Computed values

La2Ir5B4 (space group Fmmm), Ru substituting for Ir (site 2 of 3), 1 in 15
functional: OFR2
density of states within about 0.4 eV of the Fermi level: 0.244 states/eV per atom

Y₁₀In₃Sn₃ (space group P6̄2m), neutral In vacancy, 32-atom cell
functional: GGA-PBEsol
density of states within about 0.4 eV of the Fermi level: 0.938 states/eV per atom

Pt5Ni6 (space group P1), neutral Pt-on-Ni antisite (site 5 of 6), 33-atom cell
functional: GGA-PBEsol
density of states within about 0.4 eV of the Fermi level: 1.470 states/eV per atom
spin polarisation near the Fermi level: -40.18 %
net spin moment of the cell: 16.79 μB
largest spin moment on one atom: 0.769 μB

Sc₂AgZn (space group P4/mmm), Ta replacing Sc, 1 in 16
functional: optB88-vdW
density of states within about 0.4 eV of the Fermi level: 0.925 states/eV per atom

AuCu₃Zn₄ (space group P4/mmm), In replacing Zn, 1 in 16
functional: r2SCAN+SOC
density of states within about 0.4 eV of the Fermi level: 0.235 states/eV per atom

Mo4P3As5 (space group Cm), neutral P-on-Mo antisite (next to 5 As and 3 P), 36-atom cell
functional: vdW-DF2
density of states within about 0.4 eV of the Fermi level: 0.363 states/eV per atom

Sc₄BiSe₃ (space group Pmmm), neutral antisite Bi on the Se sublattice (site 1 of 2), 32-atom cell
functional: BEEF-vdW
density of states within about 0.4 eV of the Fermi level: 0.598 states/eV per atom

Ni₇Cu₂ (space group P3̄1m)
functional: r²SCAN
density of states within about 0.4 eV of the Fermi level: 1.050 states/eV per atom
spin polarisation near the Fermi level: -70.04 %
largest spin moment on one atom: 0.736 μB

ScMnRh2 (space group P4/mmm), Ti substituting for Sc, 1 in 8
functional: r²SCAN
density of states within about 0.4 eV of the Fermi level: 0.406 states/eV per atom
spin polarisation near the Fermi level: 32.23 %
net spin moment of the cell: 35.67 μB
largest spin moment on one atom: 4.051 μB

Fe3Al2Si (space group P63/mmc)
functional: r²SCAN
density of states within about 0.4 eV of the Fermi level: 0.435 states/eV per atom
spin polarisation near the Fermi level: -16.38 %
largest spin moment on one atom: 1.954 μB

Ti₅MnIr₆ (space group P2/m)
functional: HSE
remark: not the ground state
density of states within about 0.4 eV of the Fermi level: 0.382 states/eV per atom
spin polarisation near the Fermi level: -13.96 %
largest spin moment on one atom: 4.200 μB

WMoGeSi3 (space group P4/mmm), Nb substituting for W (next to 2 Ge and 8 Si), 1 in 8
functional: GGA-PBEsol
density of states within about 0.4 eV of the Fermi level: 0.187 states/eV per atom

Ta₃Ag (space group Pm3̄n)
functional: r2SCAN+SOC
density of states within about 0.4 eV of the Fermi level: 1.099 states/eV per atom

Nb5W4 (space group I4/mmm)
functional: AM05
density of states within about 0.4 eV of the Fermi level: 0.795 states/eV per atom

ordered BaSn₀.₇₅Si₀.₂₅Ge (space group P1)
functional: GGA-PBEsol
density of states within about 0.4 eV of the Fermi level: 0.219 states/eV per atom
energy of mixing from BaSiGe and BaSnGe in the P2/c structure: 9.578 meV/atom

Si₇C (space group Pm)
functional: GFN1-xTB (tight binding)
density of states within about 0.4 eV of the Fermi level: 0.117 states/eV per atom

CuIn₂ (space group I4₁/acd), neutral antisite Cu on the In sublattice (10-fold site), 24-atom cell
functional: GGA-PBEsol
density of states within about 0.4 eV of the Fermi level: 0.321 states/eV per atom

Hf₂ZrSnSe₈ (space group P2/m), As replacing Se (site 3 of 4), 1 in 16
functional: rVV10
density of states within about 0.4 eV of the Fermi level: 0.275 states/eV per atom

Zr₆IrTe₂ (space group P31m), neutral Zr vacancy (14-fold site), 27-atom cell
functional: HSE12s
density of states within about 0.4 eV of the Fermi level: 0.587 states/eV per atom

Pt₅PdZn₂ (space group Pbam), neutral antisite Zn on the Pt sublattice (site 3 of 3), 32-atom cell
functional: v2-sregTM
density of states within about 0.4 eV of the Fermi level: 0.746 states/eV per atom

IrAg₂Zn₈ (space group Immm)
functional: GGA-PBEsol
density of states within about 0.4 eV of the Fermi level: 0.256 states/eV per atom

Ca₄Ag₂ZnGa (space group R3̄m), Au replacing Ag, 1 in 8
functional: GGA-PBEsol
density of states within about 0.4 eV of the Fermi level: 0.630 states/eV per atom

SrYCr₂O₈ (space group I4̄m2), Mn replacing Cr (site 2 of 2), 1 in 6
functional: r²SCAN
density of states within about 0.4 eV of the Fermi level: 0.315 states/eV per atom
spin polarisation near the Fermi level: 87.98 %
net spin moment of the cell: 4 μB
largest spin moment on one atom: 1.541 μB

Y2V2O7 (space group Fd-3m), Mo substituting for Y, 1 in 8
functional: r²SCAN
density of states within about 0.4 eV of the Fermi level: 0.208 states/eV per atom
spin polarisation near the Fermi level: 99.57 %
net spin moment of the cell: 11 μB
largest spin moment on one atom: 1.375 μB

ordered Sn₀.₂Ge₀.₈ (space group C2/m), neutral Ge vacancy (site 3 of 4), 30-atom cell
functional: HSE
density of states within about 0.4 eV of the Fermi level: 0.191 states/eV per atom

Ta10Ga6N (space group P-31m)
functional: GGA-PBEsol
remark: doubtful: the average over energy may be far from the value at the Fermi level itself, and can even change the other way
density of states within about 0.4 eV of the Fermi level: 0.402 states/eV per atom

Sr₂Pt₃AuGe₄ (space group P4̄m2), Ag replacing Au, 1 in 4
functional: GGA-PBEsol
density of states within about 0.4 eV of the Fermi level: 0.448 states/eV per atom

ordered PtSe₁.₈Te₀.₂ (space group P3m1), neutral Se vacancy (site 3 of 9), 45-atom cell
functional: GFN1-xTB (tight binding)
density of states within about 0.4 eV of the Fermi level: 0.318 states/eV per atom

La4SbN2 (space group P21/m), neutral Sb vacancy, 28-atom cell
functional: HISS
density of states within about 0.4 eV of the Fermi level: 0.545 states/eV per atom

Zr8CN2 (space group C2/m)
functional: r²SCAN
density of states within about 0.4 eV of the Fermi level: 0.601 states/eV per atom

La₅ZnPb₃ (space group P6₃/mcm), neutral antisite La on the Zn sublattice, 36-atom cell
functional: GGA-PBEsol
density of states within about 0.4 eV of the Fermi level: 1.142 states/eV per atom

Ti₈CoRhAl₆ (space group P1)
functional: optB86b-vdW
density of states within about 0.4 eV of the Fermi level: 0.905 states/eV per atom